{"formula": "Ga₄CaO₇", "sg": "C2/c", "case": "[001] axis strained by -3%, remaining dimensions unchanged", "xc": "PET-MAD-S 1.6 (machine-learned potential)", "E(ε) − E(0) [meV atom⁻¹]": 7.675, "uniaxial normal stress (compression negative) [GPa]": -6.093}
{"formula": "In2GaAlSb4", "sg": "P3m1", "case": "+2.4% biaxial strain in the (0001) plane, other dimensions held", "xc": "GGA-PBEsol", "wavenumber of the lowest-lying optical phonon at the Brillouin zone centre (negative if imaginary) [cm^-1]": 29.05}
{"formula": "ReZnSr₂O₆", "sg": "Fm3̄m", "xc": "GGA-PBEsol", "density of states within about 0.2 eV of the Fermi energy [states/eV per atom]": 0.432, "spin polarization around the Fermi energy [%]": 79.15, "maximum local spin moment [μ_B]": 0.654}
{"formula": "NiTlAsO₄", "sg": "C2/c", "xc": "PBE+U", "formation energy per atom [eV/atom]": -1.47}
{"formula": "NbSi₄C₅", "sg": "P3m1", "xc": "MACE-MPA-0 (machine-learned potential)", "formation energy per atom [eV/atom]": -0.14}
{"formula": "W3MoO12", "sg": "Pmm2", "xc": "PET-OMAD-S (machine-learned potential)", "cell volume per atom [Å^3/atom]": 13.9}
{"formula": "Cs2SiF6", "sg": "Fm-3m", "xc": "DFT-LDA", "calculated bandgap [eV]": 7.53}
{"formula": "ordered MgS₀.₅Se₀.₅", "sg": "P4̄m2", "xc": "GGA-PBEsol", "me* [m_e]": 0.23}